Simulation summary

Within HSE06 on r2SCAN geometries, an O atom (neighbours Zn at 1.95 Å (which has 4 O), Zn at 1.97 Å (4 O), In at 2.21 Å (4 O), In at 2.49 Å (5 O); 3.15 Å from the defect) at an O vacancy (charge +1; the missing O was bonded to 1 In and 2 Zn; nearest metals Zn at 1.7 Å, In at 1.9 Å, Zn at 2.3 Å, In at 3.3 Å and Zn at 3.3 Å) in amorphous InGaZnO4 (cooled at 270 K/ps) (remark: not checked against measurements; a learned potential made the glass; it may ionize in a larger cell; this form is never the stable one in HSE06) is found to have an isotropic ¹⁷O hyperfine coupling of -83.0 MHz, a principal ¹⁷O hyperfine value (smallest in size) of -67.0 MHz, a principal ¹⁷O hyperfine value (middle in size) of -67.0 MHz and a principal ¹⁷O hyperfine value (largest in size) of -116 MHz.